Computed values

a-InGaZnO4 (cooling rate 270 K/ps), Ga atom (bonded to 4 O; 3.48 Å from the defect) at interstitial H (charge -1; as H on metal; nearest metals Ga at 1.5 Å, Zn at 2.5 Å, In at 2.6 Å, Zn at 2.9 Å and In at 3.3 Å) / LAK on r2SCAN geometries (remark: such values missed their lab check; a learned potential made the glass; usually not the lowest form at this charge) / nuclear quadrupole coupling constant C_Q of ⁷¹Ga: -15.6 MHz